At the r2SCAN level, tetragonal Sc$_{3}$Ni$_{2}$Ga (P4/mmm, tetragonal) shows a Sc 3d electron count per atom (filled states) of 1.9, an occupied Sc 3d band center relative to the Fermi level of -2.10 eV, a Ni 3d electron count per atom (filled states) of 8.9, an occupied Ni 3d band center relative to the Fermi level of -2.09 eV, a Ga 4s electron count per atom (filled states) of 1.2 and an occupied Ga 4s band center relative to the Fermi level of -6.54 eV. At the r²SCAN+rVV10 level, tetragonal Ba$_{4}$TiAs$_{4}$ (P4$_{2}$/nmc, tetragonal) shows an As 4p electron count per atom (filled states) of 4.6 and a DOS-weighted average of E − E$_{VBM}$ over occupied As 4p states of -1.36 eV. According to r2SCAN, orthorhombic BaAgSn$_{2}$ (Cmcm, orthorhombic) has a Sn 5p electron count per atom (filled states) of 3.2 and an occupied Sn 5p band center relative to the Fermi level of -2.26 eV. According to r2SCAN, Au2Pb (Fd-3m) has an Au 5d electron count per atom (filled states) of 9.7, an occupied Au 5d band center relative to the Fermi level of -4.11 eV, a Pb 6s electron count per atom (filled states) of 1.9, an occupied Pb 6s band center relative to the Fermi level of -7.90 eV, a Pb 6p electron count per atom (filled states) of 2.3 and an occupied Pb 6p band center relative to the Fermi level of -3.06 eV. According to r2SCAN, MnN (Pmmn) has a Mn 3d electron count per atom (filled states) of 5.2, an occupied Mn 3d band center relative to the Fermi level of -3.22 eV, a N 2p electron count per atom (filled states) of 4.3 and an occupied N 2p band center relative to the Fermi level of -4.69 eV. At the r2SCAN level, monoclinic CsTl$_{3}$F$_{6}$ (P2$_{1}$/c, monoclinic) shows a Cs 5p electron count per atom (filled states) of 5.9, a DOS-weighted average of E − E$_{VBM}$ over occupied Cs 5p states of -6.07 eV, a Tl 6s electron count per atom (filled states) of 1.4, a DOS-weighted average of E − E$_{VBM}$ over occupied Tl 6s states of -2.55 eV, a Tl 6p electron count per atom (filled states) of 0.5 and a DOS-weighted average of E − E$_{VBM}$ over occupied Tl 6p states of -2.96 eV. According to r2SCAN, orthorhombic CaMgZn (Pbcm, orthorhombic) has a Zn 3d electron count per atom (filled states) of 10 and an occupied Zn 3d band center relative to the Fermi level of -7.32 eV. At the r2SCAN level, cubic ZrNi$_{4}$Cu (F$\bar{4}$3m, cubic) shows a Zr 4d electron count per atom (filled states) of 3.3, an occupied Zr 4d band center relative to the Fermi level of -2.83 eV, a Ni 3d electron count per atom (filled states) of 8.9, an occupied Ni 3d band center relative to the Fermi level of -2.05 eV, a Cu 3d electron count per atom (filled states) of 9.7 and an occupied Cu 3d band center relative to the Fermi level of -2.80 eV. At the r2SCAN level, tetragonal Mo$_{2}$FePt (P4/mmm, tetragonal) shows a Mo 4d electron count per atom (filled states) of 5.3, an occupied Mo 4d band center relative to the Fermi level of -2.68 eV, a Fe 3d electron count per atom (filled states) of 6.7, an occupied Fe 3d band center relative to the Fermi level of -2.33 eV, a Pt 5d electron count per atom (filled states) of 8.8 and an occupied Pt 5d band center relative to the Fermi level of -4.12 eV. According to r2SCAN, monoclinic K$_{2}$V$_{8}$O$_{21}$ (C2/m, monoclinic) has a K 3p electron count per atom (filled states) of 6.0, a DOS-weighted average of E − E$_{VBM}$ over occupied K 3p states of -11.14 eV, a V 3d electron count per atom (filled states) of 2.9, a DOS-weighted average of E − E$_{VBM}$ over occupied V 3d states of -3.48 eV, an O 2p electron count per atom (filled states) of 4.7 and a DOS-weighted average of E − E$_{VBM}$ over occupied O 2p states of -2.56 eV. According to r2SCAN, Ni2BiAs (Pbcm) has an As 4s electron count per atom (filled states) of 1.7, an occupied As 4s band center relative to the Fermi level of -11.73 eV, an As 4p electron count per atom (filled states) of 3.7 and an occupied As 4p band center relative to the Fermi level of -4.30 eV. At the r2SCAN level, orthorhombic Hf$_{3}$NiPt$_{2}$GaAl$_{2}$ (Amm2, orthorhombic) shows a Ga 4s electron count per atom (filled states) of 1.1, an occupied Ga 4s band center relative to the Fermi level of -7.24 eV, a Ga 4p electron count per atom (filled states) of 2.5, an occupied Ga 4p band center relative to the Fermi level of -3.44 eV, an Al 3p electron count per atom (filled states) of 2.4 and an occupied Al 3p band center relative to the Fermi level of -3.49 eV.